| Crystal | Space group | Method | Electronic density of states at the Fermi level N(EF) [per eV per atom] |
|---|---|---|---|
| LuNi2Si2 | No. 139 | DFT (r2SCAN) | 0.60 |